First-principles data

SCAN+rVV10 gives Mn substituting for Pt in PtNiCu2Al6 in Cm (1 in 4) a density of states within about 0.4 eV of the Fermi level of 0.242 states/eV per atom.
r2SCAN+D3(BJ)+SOC gives tetragonal barium calcium tantalum oxide BaCaTa$_2$O$_6$ in P4/mmm a density of states within about 0.4 eV of the Fermi level of 0.244 states/eV per atom.